Computed values

SnS2, sheet / DFT (LDA) / a 3.610 Å / average nearest-neighbor distance 2.549 Å / thickness d from the bottommost to the topmost atom 2.934 Å / shortest Sn–neighbor distance in the first coordination shell 2.549 Å / longest Sn bond length in the first coordination shell 2.549 Å